Calculated properties

With r2SCAN+rVV10, we obtain for monoclinic Br1 I1 O1 Sr2 in No. 12 an abs(CQ) for I of 39.2 MHz, a highest I NQR frequency of 11.0 MHz, a main component Vzz of the EFG tensor at Br of 5.90 ×10²¹ V/m², an electric field gradient asymmetry η at the bromine nucleus of 0.35, an abs(CQ) for Br of 44.1 MHz and a highest Br NQR frequency of 22.5 MHz.

With r²SCAN, we obtain for NiPtSb4 in P2/m (remark: metallic, and in good metals electrons carry most of the heat) a K/G of 2.00, a speed of longitudinal sound waves of 4.34 km/s, a transverse speed of sound of 2.38 km/s, an average speed of sound of 2.65 km/s, a Debye temperature (ΘD) of 279 K and a minimum lattice thermal conductivity κ_min of 0.63 W/m-K.

Calculations on orthorhombic Ga1 Mn1 Ta1 in No. 74 with r²SCAN yield a ΔEf of -0.26 eV/atom.

Calculations on orthorhombic Fe4 Ge2 Zr1 in No. 58 with r²SCAN yield a Zr 4d electron count per atom (filled states) of 3.2, an occupied Zr 4d band center relative to the Fermi level of -2.41 eV, a Fe 3d electron count per atom (filled states) of 6.8, an occupied Fe 3d band center relative to the Fermi level of -2.61 eV, a Ge 4s electron count per atom (filled states) of 1.4 and an occupied Ge 4s band center relative to the Fermi level of -9.77 eV.

Calculations on tetragonal La2 Ni4 Pt1 Sb3 in No. 115 with r²SCAN yield an ε1 at 633 nm of -0.20 and an optical dielectric constant (imaginary part, 633 nm) of 15.

With r²SCAN, we obtain for tetragonal Pd1 Ta1 Zn2 in No. 123 a total DOS at the Fermi energy calculated with SOC of 0.37 per eV per atom.

Calculations on tetragonal Ga5 Hf1 Mn1 in No. 123 with r²SCAN yield a ΔEf of -0.28 eV/atom.

Calculations on tetragonal Ge3 In1 La2 Ni4 in No. 115 with r²SCAN yield a lanthanum 5d density of states at the Fermi energy per eV per lanthanum atom of 0.75, a lanthanum 4f density of states at the Fermi energy per eV per lanthanum atom of 0.080, a nickel 3d density of states at the Fermi energy per eV per nickel atom of 0.70, an indium 5s density of states at the Fermi energy per eV per indium atom of 0.041, an indium 5p density of states at the Fermi energy per eV per indium atom of 0.44 and a germanium 4s density of states at the Fermi energy per eV per germanium atom of 0.030.

With r2SCAN+U+rVV10 shifted to the HSE06 gap, we obtain for triclinic Br3 Fe1 H4 N1 in No. 1 a 589 nm index of refraction with vibration direction nearly normal to (001) of 1.88, an index of refraction at 42° to the b-axis for a wavelength of 589 nm of 1.89 and an index of refraction at 35° to the a-axis for a wavelength of 589 nm of 1.93.

Calculations on Rb2TaBr4Cl2 in C2/m with r2SCAN+rVV10 yield a Rb 4p electron count per atom (filled states) of 6.0, an occupied Rb 4p band center relative to the valence band maximum of -11.40 eV, a Ta 5d electron count per atom (filled states) of 3.4, a Br 4p electron count per atom (filled states) of 5.5, an occupied Br 4p band center relative to the valence band maximum of -3.51 eV and a Cl 3p electron count per atom (filled states) of 5.4.

Calculations on cubic P12 Ru4 Th1 in No. 204 with r2SCAN + SOC yield a spin splitting ΔEVB of 0.00 meV, a valence-band spin-splitting strength αv of 0.00 eV Å, a SOC-induced conduction-band spin splitting of 0.00 meV and a CB spin-splitting coefficient α of 0.00 eV Å.

With r²SCAN, we obtain for cubic Au1 In1 Mg3 in No. 221 a 450 nm reflectance of 72 %, a 550 nm reflectance of 75 %, a 633 nm reflectance of 81 % and a 650 nm reflectance of 82 %.

With r2SCAN+rVV10, we obtain for monoclinic Ag1 As1 B2 O6 in No. 15 a ΔEf of -1.71 eV/atom.

With r²SCAN, we obtain for alpha-ZrPt a bare intraband plasma frequency ħω_p of 3.98 eV, a minimum unscreened ħω_p over polarizations of 3.37 eV, a lowest plasmon energy of 13.78 eV, a quasi-static Q_LSPR (−ε1/ε2) at 633 nm of 0.09, an absorptance averaged over the solar spectrum in the opaque limit of 43 % and a luminous transmittance of a 10 nm thick film of 28 %.

Calculations on orthorhombic Ca1 Mg1 Si1 in No. 62 with r²SCAN yield an average atomic basin volume of calcium from Bader analysis of 15.0 Å³, an average atomic basin volume of magnesium from Bader analysis of 7.5 Å³ and an average atomic basin volume of silicon from Bader analysis of 45.9 Å³.

With r²SCAN, we obtain for Sc4TiN5 in I4/mmm a bulk elastic modulus of 226 GPa.